Calculated properties

Formula & Symmetry & Case & Functional & Remark & Result \\
\hline
rhombohedral BaIr₂Ni & No. 160 & - & HSE06 & - & density of states within about 0.2 eV of the Fermi level 0.579 states/eV per atom; mean Fermi velocity 1.187 10⁵ m/s \\
tetragonal Ti₂Ni₃Al & No. 123 & - & r²SCAN & without LO-TO splitting & highest zone-center phonon 323 cm-1 \\
orthorhombic BeZnTe₂ & No. 31 & - & HSE06 & - & electron effective mass 0.38 m_e \\
TiNiCuSi2 & I-4m2 & - & GGA-PBEsol & - & lowest optical phonon at the zone centre (negative if imaginary) 165.2 cm⁻¹ \\
rhombohedral BaCaAuGa & No. 160 & - & PET-OMAD-S (machine-learned potential) & - & formation energy -0.5 eV/atom \\
trigonal CsYSnCl₆ & No. 149 & -1.5% biaxial strain in the (0001) plane & r²SCAN & - & lattice constant a 7.133 Å; lattice constant c 7.713 Å; density 2.703 g/cm³; mean distance to the nearest neighbour 2.762 Å; shortest distance from Cl to its first shell of neighbours 2.646 Å; longest distance from Cl to its first shell of neighbours 2.832 Å \\
HfIrCu & Cmcm & -2.25% biaxial strain in the (010) plane & r2SCAN+rVV10 & - & volume 16 Å³/atom \\
Co2HfSi2 & I4/mmm & +0.75% biaxial strain in the (100) plane & GGA-PBEsol & without LO-TO splitting & highest zone-center phonon 522 cm-1 \\